Simulation summary

r2SCAN+rVV10 run on Be4Te5Zn (I-4, No. 82), temperature: 300 finished: lattice thermal conductivity in its best direction at 300 K by the Boltzmann equation in r2SCAN = 23.25 W/(m K), mean lattice thermal conductivity with one isotope of each element at 300 K by the Boltzmann equation in r2SCAN = 26.32 W/(m K), share of the heat-carrying phonons' scattering that is by four-phonon collisions at 300 K by the Boltzmann equation in r2SCAN = 6.9 %, free path beyond which half of the heat is carried at 300 K by the Boltzmann equation in r2SCAN = 208.4 nm, lattice thermal conductivity along a at 300 K by the Boltzmann equation in r2SCAN = 23.25 W/(m K), lattice thermal conductivity along b at 300 K by the Boltzmann equation in r2SCAN = 23.25 W/(m K)
DD-RSH-CAM with spin-orbit coupling run on BiNbO4 (C2/c, No. 15) finished: theoretical band gap = 3.90 eV [experiment: BiNbO4 (phase not stated): band gap 2.6 eV]
r2SCAN, quasi-harmonic to first order run on Ge3MnNi2 (Pnma, No. 62) finished: mean linear thermal expansion at 300 K by r2SCAN = 13.2 10⁻⁶/K, mean linear thermal expansion from 300 to 1000 K by r2SCAN = 13.9 10⁻⁶/K, mean Grüneisen parameter at 300 K by r2SCAN = 1.59, thermal pressure coefficient at 300 K by r2SCAN = 4.42 MPa/K
r2SCAN+rVV10 run on CsGeH3 (P21/m), (001) surface finished: surface energy = 0.15 J/m²
a fit to the RPA's screening (on r2SCAN's bands) run on K2TaAsO6 (Fm-3m) finished: inverse range of the screening = 1.47 Å⁻¹
r2SCAN+rVV10 run on CoCsS3Tm (Cmcm, No. 63) finished: free path beyond which half of the heat is carried at 300 K by the Boltzmann equation in r2SCAN = 18.5 nm, share of the heat-carrying phonons' scattering that is by four-phonon collisions at 300 K by the Boltzmann equation in r2SCAN = 13.3 %
r²SCAN run on BDy3Pb (Pm-3m, No. 221), (110) face finished: surface energy = 1.24 J/m²
r²SCAN run on As4Ga2GeHg (I-4, No. 82), (001) face finished: surface energy = 0.67 J/m²
r2SCANh run on Ag2NiGa2Te5 (C2) finished: formation energy = -0.33 eV per atom
r²SCAN run on S2V (I4/m, No. 87) finished: net magnetic moment = 0.33 μB per atom
r2SCAN+rVV10 run on NiNb8PTe8 (Pba2) finished: spin polarisation of the current, negative for the minority spin = 0.00 %, root-mean-square Fermi velocity = 2.52 10⁵ m/s, lowest plasma frequency of any direction = 0.52 eV, resistivity times mean free path = 42.0 10⁻¹⁶ Ω m², resistivity times mean free path, along the best axis = 15.4 10⁻¹⁶ Ω m², resistivity times mean free path, along the worst axis = 389.2 10⁻¹⁶ Ω m²
r2SCAN, harmonic run on B6Mg3Ni20 (Fm-3m, No. 225) finished: lowest optical phonon at Γ (negative if imaginary) by r2SCAN = 128 cm⁻¹, highest phonon at Γ without the LO shift by r2SCAN = 552 cm⁻¹, lowest phonon among the waves that double the cell (negative if imaginary) by r2SCAN = 88 cm⁻¹, most imaginary phonon (negative, or 0 if there is none) by r2SCAN = 0 cm⁻¹, top of the phonon spectrum by r2SCAN = 557 cm⁻¹, mean phonon frequency by r2SCAN = 281 cm⁻¹